First-principles data

Compound & Symmetry & Case & Method & Remark & Result \\
\hline
h-BN & P63/mmc & Be on B's site next to Be on B's site, at the measured lattice, charge -1, spin 1/2, about C2 symmetry, nucleus: B with 3 N at 1.41 to 1.47 Å, 3.86 Å from the atom with the most spin, mean of 2 alike & HSE06 & in a test radical the isotropic part was over 25% off the all-electron value & ¹¹B isotropic HFCC 2.33 MHz; A$_{dip}$(¹¹B) (A∥ = A$_{iso}$ + 2A_dip) 1.01 MHz \\
interstitial O atom in the vicinity of the a-HfO$_{2}$/a-InGaZnO$_{4}$ interface & - & inside the amorphous HfO$_{2}$ film, 5.5 Å off interface 2, +2 state bonded to 2 hafnium and 1 oxygen, -2 state bonded to 3 hafnium & TASK & one site in one model; one charge is only metastable; the glass itself may hold the carrier; the defect moves or rebonds away from this site; its depth differs with its charge; the same calculation in HSE06 missed its lab check & ε(+1/0) − E$_{VBM}$, a-InGaZnO$_{4}$ 0.19 eV \\
cleavage of the Si–O bond in Si(OH)$_{3}$-OH by aqueous H$_{3}$PO$_{4}$ & - & associative path, 1 extra explicit water, 1 M etchant & LC-ωPBE-D3(BJ)/SMD//B3LYP-D4 & this method missed its lab check; the change with temperature is unreliable & log10 of the per-bond transition state theory rate in s⁻¹ at 80 °C in 1 M etchant 3.3; log10 of the per-bond transition state theory rate in s⁻¹ at 160 °C in 1 M etchant 3.2 \\
sphalerite (zinc sulphide) & - & Si replacing S (SiS) & DD-RSH-CAM & - & nearest-neighbor Si-S distance (charge state +4) 2.24 Å; off-centre displacement of the Si atom at charge +4 2.02 Å; nearest-neighbor Si-S distance (charge state +2) 2.27 Å; off-centre displacement of the Si atom at charge +2 1.47 Å; nearest-neighbor Si-Zn distance (charge state +1) 2.57 Å; off-centre displacement of the Si atom at charge +1 0.01 Å \\
amorphous In-Zn oxide (In:Zn = 1:5) & - & O atom (bonded to 4 Zn; 2.82 Å from the defect) at an O vacancy holding two H (charge 0; as two H on metals; the missing O was bonded to 2 In and 2 Zn; nearest metals Zn at 2.1 Å, Zn at 2.1 Å, In at 2.2 Å, In at 2.8 Å and Zn at 3.2 Å) & r2SCAN & not checked against measurements; a learned potential made the glass; with the core hole its sign may differ & O 1s binding energy shift in the initial-state approximation, relative to the O mean in the pristine film -0.02 eV; initial-state oxygen 1s core-electron binding energy minus that of the same atom without the defect -0.11 eV \\
amorphous Ga-Zn mixed oxide with a molar Ga-to-Zn ratio of 1:5 & - & O atom (neighbours Ga at 1.88 Å (which has 4 O), Zn at 2.01 Å (4 O), Zn at 2.06 Å (4 O), Zn at 2.17 Å (4 O)), pristine structure from quench run 1, 1 eV line broadening, absolute energy scale set by the measured peak of ZnO & r²SCAN with a full core hole & such values missed their lab check; a learned potential made the glass & E$_{onset}$ (O K-edge, σ = 0.25 Mb) 532.32 eV; O K-edge XAS intensity-weighted average energy (IWAE, 528–548 eV) 538.43 eV; O K-edge XANES peak energy (peak 1 of 2) 534.3 eV; energy of the 2nd of 2 peaks in the O K-edge XANES 537.4 eV \\
α-cristobalite SiO$_{2}$(101) with single silanols (one OH per surface Si) at 4.9 per nm² & - & reaction O-Co(C5H5)* + H2S → O-Co(SH)* + CpH (co-reactant's ligand exchange; following O-H* + CoCp2 → O-Co(C5H5)* + CpH; the grafted Co is bonded to one O and one OH of the surface), in-plane supercell area 1.63 nm² & transition-state theory on rev-vdW-DF2//r²SCAN+rVV10 & r2SCAN+rVV10 missed its lab check on barriers; a higher saddle may lie on the way; a spin crossing wasn't calculated; the products lie above the transition state; the reference surface isn't in its lowest form & log10(k/s⁻¹) from the adsorbed state at 100 °C 5.8; log10(k/s⁻¹) from the adsorbed state at 200 °C 7.2; log10(k/s⁻¹) from the adsorbed state at 300 °C 8.2; log10(k/s⁻¹) from the adsorbed state at 400 °C 8.8 \\
bare (001) surface of monoclinic HfO$_{2}$ & - & O atom (bonded to H and O; donating an H bond to O) of intact adsorbed H2O2, coverage 0.95 × 10¹⁴ cm⁻² & r²SCAN on r²SCAN+rVV10 geometries & the surface is metastable, as it has a lower form; at best metastable, as a reacted form is lower; a bond of the surface opens & Bader atomic charge q(O) in the electronic ground state -0.57 e \\
amorphous oxide with a metal composition of In:Ga:Zn = 2:1:3 & - & In atom (bonded to 5 O; 3.08 Å from the defect) (the higher in shift of 2 such) at an O vacancy with one H 3.6 Å away (charge -1; as H on metal; the missing O was bonded to 1 In, 2 Ga and 1 Zn; the metals nearest to the vacant site are Ga at 1.3 Å, In at 1.7 Å, Zn at 2.7 Å, Ga at 3.1 Å and Zn at 3.3 Å) & r2SCAN & not checked against measurements; a learned potential made the glass; metals trap two of the electrons, and in HSE06 such forms are almost never as stable as charge +1; without the cell's charged background, about 0.2 eV higher per unit of positive charge; with the core hole its sign may differ & In 1s binding energy shift in the initial-state approximation, relative to the In mean in the pristine film 0.03 eV; initial-state indium 1s core-electron binding energy minus that of the same atom without the defect 0.10 eV \\
CH$_{3}$C(CH$_{3}$)NC(CH$_{2}$)NCH(CH$_{2}$)CH$_{2}$ on (010)-oriented NiSi with a mixed Ni/Si terminating layer (crystal axes chosen so that b < a < c) & - & - & r²SCAN+rVV10//rev-vdW-DF2 & the same calculation in rev-vdW-DF2 missed its lab check & E$_{form}$ (ref. CH$_{4}$(g), NH$_{3}$(g), H$_{2}$(g)) 6.82 eV \\
single W adatom on Mo(110) with 0.25 ML Zr substituted into the top layer & - & - & RPBE & the same calculation in r2SCAN+rVV10 missed its lab check on metal adatoms; the added element's arrangement is assumed & E$_{ads}$ (vs. isolated atom, negative = bound) -6.190 eV \\
amorphous oxide with a metal composition of In:Ga:Zn = 2:3:1 & - & O atom (bonded to 3 Ga at 1.84 to 1.95 Å), pristine structure from quench run 6 & HSE06 on r²SCAN geometries & such values missed their lab check; a learned potential made the glass & ¹⁷O quadrupolar coupling constant C_Q 6.51 MHz \\